{"formula": "β-Si3N4(0001) with surface densities of 6.0 nm⁻² for NH2 and 6.0 nm⁻² for NH", "case": "band of the bend of NH bonded to two Si (the 2nd highest in wavenumber of 3 such; one mode per cell) at the reacting site after the step N-H* + SiMe3Cl → N-SiMe2Cl* + CH4, 1.5 nm² cell", "xc": "PBEsol", "remark": "not checked against measurements; the product may have lower forms; rough, from few k-points", "in-plane infrared intensity Ix + Iy per cell [km/mol]": 220}
{"formula": "α-cristobalite SiO2 (101) with silanol number αOH = 4.9 nm⁻² (single silanols)", "case": "O atom (in C2H8AlHfO3; bonded to Al and Hf; accepting an H bond from O) of the adsorbed product of the step Hf-O-H* + AlMe3 → Hf-O-AlMe2* + CH4 (earlier: HfCl4 binds at O-H and loses Cl as HCl, then H2O replaces the grafted group's Cl with OH, releasing HCl (three times)), coverage 0.61 per nm²", "xc": "r2SCAN on r2SCAN+rVV10 geometries", "remark": "the product may have lower forms", "net Bader charge of the oxygen atom in the ground state [e]": -1.41, "Bader atomic charge q(O) in the core-hole final state, hole charge counted [e]": -0.81, "gain in QTAIM electron population of the adsorbate due to the core hole (exaggerates the charge transfer)": 0.19}
{"formula": "Si(001)/Si2N2O system", "case": "Si dangling bond (backed by three Si, a centre of the Pb family) near the interface, 0.8 Å into the Si from interface 1, total charge 0, reaction: Si• + NH3 → Si-NH2 + H", "xc": "r2SCAN+rVV10", "remark": "one path at one site in one model; the released atom ends up bonded, not free; the bonds that change differ from those named; not checked against measurements", "ΔETS vs. DB⁰ + NH3(g) [eV]": 1.06}
{"formula": "gaseous Zn(SMe)2", "case": "name: bis(methanethiolato)zinc", "xc": "ωB97M-V without VV10//ωB97X-D3(BJ)", "μ_tot [D]": 1.79}
{"formula": "M-phase (P21/c) ZrO2 (100) film with 6 layers of metal ions and vacuum on both sides", "case": "with 1 × (O added as a peroxide) on each face per 28 Å² cell", "xc": "r2SCAN+rVV10", "remark": "not checked against measurements", "ECoN in cation layer 1 from the surface (mean of both sides)": 6.2, "ECoN in cation layer 2 from the surface (mean of both sides)": 6.7, "ECoN in cation layer 3 from the surface (mean of both sides)": 6.7}
{"formula": "gaseous Co(CO)(NO)(OH2)", "case": "name: aqua(carbonyl)(nitrosyl)cobalt", "xc": "ωB97X-D3(BJ)", "q_Hirshfeld(Co) [e]": 0.09, "total Hirshfeld charge of the carbon monoxide ligand [e]": -0.08, "Hirshfeld charge on the nitrosyl ligand [e]": -0.25, "Hirshfeld charge on the aqua ligand [e]": 0.24}
{"formula": "PtSi", "sg": "Pnma", "case": "(102) surface, outer planes as cut: Si/Pt/Si2/Pt at depths of 0.0/0.1/0.4/0.7 Å, axes: 5.7 × 3.6 × 6.0 Å", "xc": "rev-vdW-DF2", "remark": "not checked against measurements", "E_surf (at mid-range chemical potentials) [J/m²]": 1.66, "E_surf (Si-poor limit) [J/m²]": 1.75, "E_surf (Si-rich limit) [J/m²]": 1.57}
{"formula": "gas-phase reaction IrCl(CO)3 → Ir(CO)3 + Cl", "xc": "rev-vdW-DF2//PBE0-D3(BJ)", "remark": "not checked against measurements", "enthalpy of reaction at 298 K [kJ/mol]": 375.1}